Calculated properties

Task: estimate the DFT (LDA) result for Sr2H2BrCl (P4mm).
Answer: energy of mixing from SrHCl and SrHBr in the P4/nmm structure 7.149 meV/atom